- Hf4ZrN4 [I4/m], -0.5% biaxial strain in the (001) plane: r2SCAN+SOC (remark: doubtful: the average over energy may be far from the value at the Fermi level itself, and can even change the other way) density of states within about 0.2 eV of the Fermi level 0.423 states/eV per atom
- La-Au-In compound La2Au6In [Fm-3m, #225]: HSE06 (remark: doubtful) density of states within about 0.2 eV of the Fermi level 0.411 states/eV per atom
- La2Ir4GeSi3 [P-4m2], -3.6% biaxial strain in the (001) plane: AM05 density of states within about 0.2 eV of the Fermi level 0.599 states/eV per atom
- Sc3AsSeS [Imm2, #44], biaxially strained by -1.5% in the (001) plane: PBEsol density of states within about 0.2 eV of the Fermi level 0.429 states/eV per atom, energy relative to the unstrained cell 5.067 meV/atom, mean in-plane stress, positive in tension -2.990 GPa